We ran TM on PtSeTe (space group P-3m1, #164) and found that its near-Fermi-level density of states (DOS, window half-width ≈ 0.4 eV) is 0.352 states/eV per atom.

We ran HSE06 on a neutral Sn-on-Se antisite in LaSnSe (space group I4/mmm) (30-atom cell) and found that its near-Fermi-level density of states (DOS, window half-width ≈ 0.4 eV) is 0.258 states/eV per atom.

When a platinum atom occupying a palladium lattice site (Pt_Pd) in PdCo₃SiGe₃ (space group Cm, #8) (site fraction 1/4) is calculated with optB88-vdW, the near-Fermi-level density of states (DOS, window half-width ≈ 0.4 eV) is 0.578 states/eV per atom.

When a zinc atom occupying a silicon lattice site (Zn_Si) in CaNi₃Si₂ (space group P6/mmm, #191) (site fraction 1/12) is calculated with LDA, the near-Fermi-level density of states (DOS, window half-width ≈ 0.4 eV) is 0.551 states/eV per atom.

We ran r²SCAN+SOC on a neutral missing tin atom (V_Sn) in SnGe₁₁ (space group R3, #146) (48-atom simulation cell) and found that its near-Fermi-level density of states (DOS, window half-width ≈ 0.4 eV) is 0.158 states/eV per atom.

We ran PBEsol on an antimony atom occupying a tin lattice site (Sb_Sn) in Ti₂Sn (space group P6₃/mmc, #194) (x_Sb = 6.25%) and found that its near-Fermi-level density of states (DOS, window half-width ≈ 0.4 eV) is 0.931 states/eV per atom.

We ran LAK on MgCdHg₂Se₄ (space group P4mm, #99) and found that its near-Fermi-level density of states (DOS, window half-width ≈ 0.4 eV) is 0.310 states/eV per atom.

We ran r2SCAN on Y substituting for Zr in ZrTa2SiC4 (space group P3m1) (1 in 4) and found that its near-Fermi-level density of states (DOS, window half-width ≈ 0.4 eV) is 0.400 states/eV per atom.